Calculations on ordered MgGe0.5Si0.5N2 (space group Pmn21) with r²SCAN yield an elastic modulus c44 of 109 GPa, an elastic modulus c55 of 81.1 GPa and an elastic modulus c66 of 52.2 GPa. With r²SCAN, we obtain for W2TiScC3 (space group Cm) an elastic modulus c46 of -6.6 GPa. Calculations on Al3Sr2Ge (space group P-6m2) with r²SCAN yield an elastic modulus c11 of 108 GPa, an elastic modulus c12 of 43.2 GPa, an elastic modulus c13 of 14.4 GPa, an elastic modulus c33 of 72.9 GPa and an elastic modulus c44 of 29.4 GPa. With r²SCAN, we obtain for Y2Rh3Ir (space group R-3m) an elastic modulus c11 of 282 GPa, an elastic modulus c12 of 125 GPa, an elastic modulus c13 of 122 GPa, an elastic modulus c33 of 304 GPa, an elastic modulus c44 of 66.4 GPa and an elastic modulus c14 of 17.1 GPa. With r²SCAN, we obtain for AlNi3Ta2 (space group P63/mmc) an elastic modulus c11 of 347 GPa, an elastic modulus c12 of 124 GPa, an elastic modulus c13 of 150 GPa, an elastic modulus c33 of 370 GPa and an elastic modulus c44 of 92.8 GPa. With r²SCAN, we obtain for Sn2Al2Ca3 (space group Immm) an elastic modulus c44 of 19.3 GPa, an elastic modulus c55 of 33.3 GPa and an elastic modulus c66 of 31.3 GPa. Calculations on La4N2SeS2 (space group C2/m) with r2SCAN+rVV10 yield an elastic modulus c44 of 24.7 GPa, an elastic modulus c55 of 34.4 GPa, an elastic modulus c66 of 35.7 GPa, an elastic modulus c15 of -8.4 GPa, an elastic modulus c25 of -1.8 GPa and an elastic modulus c35 of 10.2 GPa. With r²SCAN, we obtain for Zr8C3Bi2N3 (space group P-3m1) an elastic modulus c11 of 293 GPa, an elastic modulus c12 of 106 GPa, an elastic modulus c13 of 123 GPa, an elastic modulus c33 of 247 GPa, an elastic modulus c44 of 88.7 GPa and an elastic modulus c14 of -1.9 GPa.